Q: What does PBE give for Cd4MgO6Zn (P3m1, trigonal)?
A: The E_mix (ref. MgZn5O6 and MgCd5O6, both P3m1) is 21.71 meV/atom.